First-principles data

## ordered PbS0.5Se0.5 (P21/m, #11), +2.4% uniaxial strain along [001]
PBE results
hole mass (harmonic mean over directions): 0.144 m_e
energy relative to the unstrained cell: 2.519 meV/atom
uniaxial stress, positive in tension: 1.220 GPa